1. MoN (space group No. 194), $\mathrm{V_{N}}^{0}$ center, under -0.8% of biaxial strain in the (0001) plane, 32-atom cell: PBEsol DOS within ~0.4 eV of E$_F$ 0.414 states/eV per atom
2. Ti$_4$ZrHfN$_6$ (space group No. 12), $\mathrm{V_{Ti}}^{0}$ center (site 1 of 2), 24-atom cell: LDA DOS within ~0.4 eV of E$_F$ 0.343 states/eV per atom
3. ordered Sn$_{0.5}$Ge$_{0.5}$Te (space group No. 31): r²SCAN DOS within ~0.4 eV of E$_F$ 0.049 states/eV per atom
4. Ti$_6$HfN$_7$ (space group No. 139): r2SCAN+rVV10 DOS within ~0.4 eV of E$_F$ 0.408 states/eV per atom
5. alpha-MnS, $\mathrm{Se_{S}}$ center, 1 in 16: PBE (remark: not the ground state) DOS within ~0.4 eV of E$_F$ 0.539 states/eV per atom, spin polarization near the Fermi level -5.85 %, net μ$_{spin}$ per cell 72.34 Bohr magnetons, maximum spin magnetic moment on a single atom 4.045 Bohr magnetons
6. In$_6$Ag$_4$Rb (space group No. 187), $\mathrm{Hg_{Ag}}$ center (9-fold site), 25% Hg: r2SCAN+D3(BJ) DOS within ~0.4 eV of E$_F$ 0.331 states/eV per atom
7. PdSe2 (space group Pa-3): revPBE DOS within ~0.4 eV of E$_F$ 0.557 states/eV per atom
8. WNbSe$_2$Te$_2$ (space group No. 187), $\mathrm{Ta_{W}}$ center, 1 in 4: r2SCAN+rVV10 (remark: doubtful) DOS within ~0.4 eV of E$_F$ 0.519 states/eV per atom
9. CuAuAgSn (space group F-43m): r²SCAN DOS within ~0.4 eV of E$_F$ 0.233 states/eV per atom, energy relative to the composition-weighted average of Cu$_2$AgSn and Au$_2$AgSn in their Fm$\bar{3}$m forms 34.06 meV/atom
10. GaAl5N3As3 (space group P3m1), neutral Al-on-As antisite (next to 1 Al and 3 Ga), 48-atom cell: PBEsol DOS within ~0.4 eV of E$_F$ 0.112 states/eV per atom
11. Ga$_6$N$_5$P (space group No. 156): AM05 DOS within ~0.4 eV of E$_F$ 0.046 states/eV per atom
12. Ni$_3$Te$_4$ (space group No. 12): PBEsol DOS within ~0.4 eV of E$_F$ 0.586 states/eV per atom
13. ThPTe (space group No. 129): r2SCAN+SOC DOS within ~0.4 eV of E$_F$ 0.236 states/eV per atom
14. TiN, $\mathrm{Ta_{Ti}}$ center, 1 in 16: PBE DOS within ~0.4 eV of E$_F$ 0.415 states/eV per atom
15. MoNbS$_2$Se$_2$ (space group No. 187), $\mathrm{V_{Mo}}^{0}$ center, 24-atom cell: r2SCAN+D3(BJ) DOS within ~0.4 eV of E$_F$ 0.665 states/eV per atom
16. WGeSi (space group No. 38), $\mathrm{W_{Ge}}^{0}$ center (next to 2 Ge, 3 Si and 5 W), 24-atom cell: PBE DOS within ~0.4 eV of E$_F$ 0.308 states/eV per atom
17. CrNiO$_4$, free-standing 2D crystal: PBEsol DOS within ~0.4 eV of E$_F$ 0.470 states/eV per atom, spin polarization near the Fermi level 67.92 %, maximum spin magnetic moment on a single atom 1.813 Bohr magnetons
18. Ir$_3$RhO$_8$ (space group No. 65), $\mathrm{Rh_{Ir}}^{0}$ center (site 1 of 2), 24-atom cell: RPBE DOS within ~0.4 eV of E$_F$ 0.477 states/eV per atom
19. PdTa2S3TeSe2, sheet: PBEsol DOS within ~0.4 eV of E$_F$ 0.225 states/eV per atom
20. Ti$_2$ZrHf$_2$N$_5$ (space group No. 12): r²SCAN DOS within ~0.4 eV of E$_F$ 0.377 states/eV per atom
21. NbWS$_3$Te (space group No. 156): PBE+D3(BJ) (remark: doubtful) DOS within ~0.4 eV of E$_F$ 0.480 states/eV per atom
22. Ge2Si2C (space group R3m), Ga substituting for Si (site 1 of 4), 8.33% Ga: r²SCAN DOS within ~0.4 eV of E$_F$ 0.139 states/eV per atom
23. Cr3Ir (space group Pm-3n), Ru substituting for Ir, 25% Ru: rev-vdW-DF2 DOS within ~0.4 eV of E$_F$ 1.377 states/eV per atom
24. D022-TiGa3 (space group I4/mmm), neutral Ga vacancy (site 2 of 2), 36-atom cell: PBEsol DOS within ~0.4 eV of E$_F$ 0.473 states/eV per atom